1. adsorbed O$_{2}$ on Si-terminated C54-TiSi$_{2}$(111): detailed balance with unit sticking on RPBE//rev-vdW-DF2 (remark: the same calculation in rev-vdW-DF2 missed its lab check on binding energies; some starts fell apart, so it may be short-lived) log₁₀ of the desorption rate coefficient in s⁻¹ at 200 °C -2.4, log₁₀ of the desorption rate coefficient in s⁻¹ at 300 °C 0.8, log₁₀ of the desorption rate coefficient in s⁻¹ at 400 °C 3.0
2. the gas-phase ligand exchange MoF6 + AlCl3 → MoClF5 + AlCl2F: transition-state theory with Eckart tunneling on CCSD(T)//ωB97X-D3(BJ) (ωB97X-V for some structures) (remark: not checked against measurements; overstated, as the saddle lies below the reactants; its basis overbinds saddles with such heavy atoms, so the barrier is probably too low) log10 k at 100 °C (high-pressure limit, k in cm³ molecule⁻¹ s⁻¹) -13.8, log10 k at 200 °C (high-pressure limit, k in cm³ molecule⁻¹ s⁻¹) -13.9, log10 k at 300 °C (high-pressure limit, k in cm³ molecule⁻¹ s⁻¹) -14.0, log10 k at 400 °C (high-pressure limit, k in cm³ molecule⁻¹ s⁻¹) -14.0
3. clean Ru(0001) surface, reaction [C2H3O2]* + HfCl4 → Cl* + [C2H3O2]HfCl3* at a full inhibitor layer of acetic acid (bound by AcOH → C2H3O2* + ½ H2; 7.6 per nm²), supercell area 1.57 nm², p$_{gas}$ = 10 Pa: transition-state theory on r²SCAN+rVV10 (remark: not checked against measurements; with estimated vibrations) Arrhenius activation energy referenced to the adsorbed state at 250 °C 1.37 eV, lg(A/s⁻¹) for the forward reaction of the adsorbed reactant, T = 250 °C 12.0, log k (base 10, k in s⁻¹) for the surface reaction from the adsorbed state at 250 °C -1.2, log10 γ (γ = reaction probability per collision) at 250 °C -15.2
4. Br + Ta system (two neutral atoms in free space), lowest state identified, spin-unrestricted SCF: scalar-relativistic r²SCAN net number of unpaired spins at a separation of 2.2 Å 4
5. hafnium copper germanide (HfCuGe$_{2}$) (No. 129), r2SCAN-relaxed structure: LAK + Boltzmann transport with a constant mean free path (remark: the same calculation in r2SCAN missed its lab check) weak-field ordinary Hall coefficient at 295 K with the magnetic field along the a axis 5.89 ×10⁻¹⁰ m³/C, ordinary Hall coefficient R$_{0}$ in the low-field limit (T = 295 K, H ∥ c, negative for electrons) 1.96 ×10⁻¹⁰ m³/C, orientation-averaged normal Hall coefficient at 295 K (low field, negative for n-type conduction) 4.58 ×10⁻¹⁰ m³/C
6. amorphous In-Zn oxide (In:Zn = 1:1), O atom (bonded to 3 In and 1 Zn at 1.92 to 2.26 Å), defect-free, quenched sample 4: DFT-r2SCAN (remark: such values missed their lab check; a learned potential made the glass; the sign means little, as η is near 1) ¹⁷O quadrupole coupling constant (C_Q) -1.72 MHz, EFG asymmetry parameter η 0.91
7. a free-standing (100) film of 6 cation layers cut from body-centred tetragonal (P42/mnm) AlN, indexed on a 5.3 × 5.3 × 3.1 Å cell, bare: r²SCAN on r²SCAN+rVV10 geometries (remark: not checked against measurements) surface energy (mean of both faces) 1.76 J/m², relative energy (bulk P63mc wurtzite taken as zero) 362.6 meV per cation, energy of the crystal that it was cut from relative to the bulk wurtzite (P63mc) phase 63.7 meV per cation, abs(E$_{vac}$(top face) − E$_{vac}$(bottom face)) 0.00 eV
8. low-density a-InGaZnO$_{4}$ (ρ = 4.75 g/cm³), Ga atom (bonded to 4 O; 3.49 Å from the defect) at an O vacancy holding one H (charge +1; as H on metal; the missing O was bonded to 2 In, 1 Ga and 1 Zn; nearest metals Ga at 2.0 Å, In at 2.0 Å, In at 2.5 Å, Zn at 2.8 Å and Zn at 3.5 Å): DFT-r2SCAN (remark: such values missed their lab check; a learned potential made the glass) ⁷¹Ga C_Q -18.8 MHz, EFG asymmetry parameter η 0.58